First-principles data

Within r2SCAN+rVV10, orthorhombic barium iodide in Pnma is found to have an energy above hull of 0.0 meV/atom, a cohesive energy of 3.81 eV/atom, a density of 5.19 g/cm³ and a formation energy with spin-orbit coupling of -2.079 eV/atom. Measurements on it find a cohesive energy of 237 kcal/mol, a density of 5.15 g/cm³ (orthorhombic, 298 K) and a formation enthalpy of -144 kcal/mol (PbCl2 type, 298 K).
Within r2SCAN, the 121Sb Mössbauer spectrum of Bi₃Mg₂Sb₃O₁₄ in R3̄m is found to have an isomer shift against InSb (Sb) of 8.19 mm/s, a quadrupole coupling (Sb) of 5.95 mm/s, a field gradient Vzz (Sb) of -13.6 ×10²¹ V/m² and a field gradient's asymmetry (Sb) of 0.17.
Within r2SCAN, K₂Zn₂O₃ in P2₁/c is found to have a quadrupole coupling size (Zn) of 14.6 MHz and a highest NQR line (Zn) of 4.34 MHz.
Within r2SCAN+rVV10, KTlBeCl₄ in P2₁/m is found to have a field gradient Vzz (K) of -1.38 ×10²¹ V/m², a field gradient's asymmetry (K) of 0.64, a quadrupole coupling size (K) of 2.01 MHz, a highest NQR line (K) of 1.07 MHz, a field gradient Vzz (Tl) of 2.22 ×10²¹ V/m² and a field gradient's asymmetry (Tl) of 0.49.
Ni2TiIn in P4/mmm was studied in r2SCAN, where its permittivity at 633 nm (ε1) equals 8.1 and its permittivity at 633 nm (ε2) equals 19.
Within r2SCAN, Sr₂MgGa₄Ge₃ in P4̄m2 is found to have an absorption of a small sphere in water (400 to 700 nm) of 13 μm²/μm³ and an absorption of a small sphere in water (700 to 1350 nm) of 4.9 μm²/μm³.
Yb₂Si₅N₈ in Cc was studied in r2SCAN, where its formation energy equals -1.38 eV/atom.
ordered YIn₀.₅Al₀.₅ in Amm2 was studied in r2SCAN, where its quadrupole coupling size (Al) equals 3.26 MHz and its highest NQR line (Al) equals 0.944 MHz.